Calculated properties

r2SCAN gives NiPdRh$_{2}$Y$_{4}$ (R-3m) (spin-orbit: if heavy) a ρ$_{ph}$(300 K) along the best-conducting direction (r2SCAN, SOC-corrected where applicable) of 8.79 μΩ-cm, a resistivity along the most resistive direction divided by that along the least resistive (r²SCAN, any spin-orbit correction included) of 1.03, a ρ$_{ph}$(77 K) from Ziman's formula (r2SCAN, with any SOC correction) of 1.76 μΩ-cm, a phonon-limited TCR at 300 K (r2SCAN, including any SOC correction) of 0.347 % per K, a Drude momentum relaxation time of electrons at 300 K in r2SCAN, with any spin-orbit coupling correction included of 18.5 fs and a r²SCAN intraband plasma frequency with spin-orbit coupling correction, if any of 5.46 eV.
r2SCAN+rVV10 gives the BBrS(101) surface (P2$_{1}$2$_{1}$2$_{1}$) an E$_{surf}$ of 0.1 J m-2.
r2SCAN with independent particles and HSE06's gap, at 1550 nm predicts that Ga2GeTe (I-42d) (gap: HSE06, wavelength: 1550, thickness: 500) has a sub-direct-gap refractive index n(1550 nm) of 3.64 and a refractive-index anisotropy Δn at 1550 nm (when below the direct energy gap) of 0.031.
PBEsol gives BaPd$_{5}$Sb$_{4}$ (I-4) a V/N of 23 Å³/atom.